Calculated properties

bare Au(111), ordered monolayer of the alcohol C12H26O (R-OH → RO* + ½ H2, R = dodecyl)
functional: optB88-vdW on rev-vdW-DF2 geometries
remark: this kind of calculation missed its lab check; without the herringbone reconstruction
packing density with the lowest energy per molecule (out of 3.92, 4.58 and 5.49): 4.58 molecules/nm²

bare Rh(111) surface, ordered monolayer of the phosphonic acid C6H7O3P (R-PO(OH)2 → RPO3H* + ½ H2, R = phenyl)
functional: BEEF-vdW on rev-vdW-DF2 geometries
remark: this kind of calculation missed its lab check
packing density with the lowest energy per molecule (out of 3.22, 4.02 and 4.6): 4.02 molecules/nm²

hydroxylated wurtzite ZnO(0001), with 5.6 bridging OH per nm², ordered monolayer of the aminosilane C12H29NSi (O-H* + R-SiMe2(NMe2) → O-SiMe2R* + HNMe2, R = octyl)
functional: optB88-vdW on rev-vdW-DF2 geometries
remark: this kind of calculation missed its lab check; the polar slab has an unscreened field
packing density with the lowest energy per molecule (out of 2.22 and 2.77): 2.77 molecules/nm²

bare Al(111) surface, ordered monolayer of the carboxylic acid C7H5F9O2 (R-COOH → RCOO* + ½ H2, R = 1H,1H,2H,2H-perfluorohexyl)
functional: rev-vdW-DF2
remark: this kind of calculation missed its lab check
packing density with the lowest energy per molecule (out of 2.42, 2.9 and 3.63): 3.63 molecules/nm²

bare Ir(111) surface, ordered monolayer of the phosphonic acid C10H6F17O3P (R-PO(OH)2 → RPO3H* + ½ H2, R = 1H,1H,2H,2H-perfluorodecyl)
functional: optB88-vdW on rev-vdW-DF2 geometries
remark: this kind of calculation missed its lab check
packing density with the lowest energy per molecule (out of 2.24, 2.62 and 3.14): 3.14 molecules/nm²

bare Pt(111), ordered monolayer of the phosphonic acid C12H24F3O3P (R-PO(OH)2 → RPO3H* + ½ H2, R = 12,12,12-trifluorododecyl)
functional: BEEF-vdW on rev-vdW-DF2 geometries
remark: this kind of calculation missed its lab check; at one density or more, includes a rearrangement of the surface
packing density with the lowest energy per molecule (out of 3.75, 4.28 and 5): 3.75 molecules/nm²

bare Ni(111), ordered monolayer of the phosphonic acid C6H7O3P (R-PO(OH)2 → RPO3* + H2, R = phenyl)
functional: rev-vdW-DF2
remark: this kind of calculation missed its lab check
packing density with the lowest energy per molecule (out of 3.21, 3.85 and 4.81): 3.85 molecules/nm²

bare (10$\bar{1}$0) surface of AlN, ordered monolayer of the amine C18H39N (R-NH2 → RNH2*, R = octadecyl)
functional: r²SCAN+rVV10 on rev-vdW-DF2 geometries
remark: this kind of calculation missed its lab check; at one density or more, protons moved, so the layer isn't quite the equation's product
packing density with the lowest energy per molecule (out of 2.59, 3.24 and 4.32): 4.32 molecules/nm²

adsorbate-free monoclinic WO$_3$(001) surface, ordered monolayer of C6H6O (R-OH → RO* + H*, R = phenyl, H* on a surface anion)
functional: optB88-vdW on rev-vdW-DF2 geometries
remark: this kind of calculation missed its lab check; at one density or more, protons moved, so the layer isn't quite the equation's product
packing density with the lowest energy per molecule (out of 1.84 and 3.69): 3.69 molecules/nm²

bare rutile GeO$_2$(110), ordered monolayer of the alcohol C18H38O (R-OH → RO* + H*, R = octadecyl, H* on a surface anion)
functional: optB88-vdW on rev-vdW-DF2 geometries
remark: this kind of calculation missed its lab check; sensitive to the slab's thickness; at one density or more, protons moved, so the layer isn't quite the equation's product
packing density with the lowest energy per molecule (out of 2.8, 3.74 and 4.2): 2.80 molecules/nm²

bare tetragonal SrTiO3(001), TiO2-ended, ordered monolayer of the alcohol C4H10O (R-OH → RO* + H*, R = butyl, H* on a surface anion)
functional: r²SCAN+rVV10 on rev-vdW-DF2 geometries
remark: this kind of calculation missed its lab check; at one density or more, protons moved, so the layer isn't quite the equation's product
packing density with the lowest energy per molecule (out of 3.3 and 4.95): 3.30 molecules/nm²

bare monoclinic ZrO2(-111), ordered monolayer of the sulfonic acid C6H6O3S (R-SO3H → RSO3* + H*, R = phenyl, H* on a surface anion)
functional: r²SCAN+rVV10 on rev-vdW-DF2 geometries
remark: this kind of calculation missed its lab check
packing density with the lowest energy per molecule (out of 2.25 and 4.51): 2.25 molecules/nm²

bare Nb(110) surface, ordered monolayer of the phosphonic acid C8H19O3P (R-PO(OH)2 → RPO3H* + ½ H2, R = octyl)
functional: BEEF-vdW on rev-vdW-DF2 geometries
remark: this kind of calculation missed its lab check
packing density with the lowest energy per molecule (out of 3.72, 4.34 and 5.21): 3.72 molecules/nm²

bare Ta(110) surface, ordered monolayer of the thiol C11H25NS (R-SH → RS* + ½ H2, R = 11-aminoundecyl)
functional: r²SCAN+rVV10 on rev-vdW-DF2 geometries
remark: this kind of calculation missed its lab check
packing density with the lowest energy per molecule (out of 3.72, 4.35 and 5.21): 3.72 molecules/nm²

bare (10$\bar{1}$0) surface of GaN, ordered monolayer of the sulfonic acid C10H5F17O3S (R-SO3H → RSO3* + H*, R = 1H,1H,2H,2H-perfluorodecyl, H* on a surface anion)
functional: optB88-vdW on rev-vdW-DF2 geometries
remark: this kind of calculation missed its lab check
packing density with the lowest energy per molecule (out of 2.03, 2.43 and 3.04): 3.04 molecules/nm²

bare Re(0001) surface, ordered monolayer of the carboxylic acid C5H10O2 (R-COOH → RCOO* + ½ H2, R = butyl)
functional: optB88-vdW on rev-vdW-DF2 geometries
remark: this kind of calculation missed its lab check
packing density with the lowest energy per molecule (out of 3.81, 4.36 and 5.08): 4.36 molecules/nm²

bare (110) surface of RuAl, ordered monolayer of the amine C10H6F17N (R-NH2 → RNH2*, R = 1H,1H,2H,2H-perfluorodecyl)
functional: optB88-vdW on rev-vdW-DF2 geometries
remark: this kind of calculation missed its lab check; r2SCAN+rVV10's magnetism here may be an artefact
packing density with the lowest energy per molecule (out of 2.28, 2.66 and 3.19): 2.28 molecules/nm²

bare WC(0001), ending in W, ordered monolayer of the phosphonic acid C8H19O3P (R-PO(OH)2 → RPO3H* + ½ H2, R = octyl)
functional: optB88-vdW on rev-vdW-DF2 geometries
remark: this kind of calculation missed its lab check
packing density with the lowest energy per molecule (out of 3.42, 3.9 and 4.55): 4.55 molecules/nm²

H-capped diamond(111), each top C atom bonded to exactly one H, ordered monolayer of the alkyne C12H5F17 (C-H* + R-C≡CH → C-CH=CHR*, R = 1H,1H,2H,2H-perfluorodecyl)
functional: r²SCAN+rVV10 on rev-vdW-DF2 geometries
remark: this kind of calculation missed its lab check
packing density with the lowest energy per molecule (out of 2.61, 3.04 and 3.65): 3.04 molecules/nm²

bare rutile SnO$_2$(110), ordered monolayer of the phosphonic acid C11H26NO3P (R-PO(OH)2 → RPO3H* + H*, R = 11-aminoundecyl, H* on a surface anion)
functional: BEEF-vdW on rev-vdW-DF2 geometries
remark: this kind of calculation missed its lab check; sensitive to the slab's thickness; at one density or more, not every molecule is bonded to the surface; at one density or more, a proton has passed between the heads, so the equation gives their average form; at one density or more, protons moved, so the layer isn't quite the equation's product
packing density with the lowest energy per molecule (out of 2.33, 3.11 and 4.66): 2.33 molecules/nm²

bare monoclinic HfO2(001), ordered monolayer of the thiol C11H25NS (R-SH → RS* + H*, R = 11-aminoundecyl, H* on a surface anion)
functional: rev-vdW-DF2
remark: this kind of calculation missed its lab check
packing density with the lowest energy per molecule (out of 2.53 and 3.79): 3.79 molecules/nm²

bare rutile TiO2(110), ordered monolayer of the sulfonic acid C4H10O3S (R-SO3H → RSO3* + H*, R = butyl, H* on a surface anion)
functional: r²SCAN+rVV10 on rev-vdW-DF2 geometries
remark: this kind of calculation missed its lab check; sensitive to the slab's thickness; at one density or more, not every molecule is bonded to the surface; at one density or more, protons moved, so the layer isn't quite the equation's product
packing density with the lowest energy per molecule (out of 2.61, 3.49 and 5.23): 2.61 molecules/nm²

bare TiN(100), ordered monolayer of the alcohol C4H10O (R-OH → RO* + ½ H2, R = butyl)
functional: BEEF-vdW on rev-vdW-DF2 geometries
remark: this kind of calculation missed its lab check
packing density with the lowest energy per molecule (out of 3.2, 3.74 and 4.48): 3.20 molecules/nm²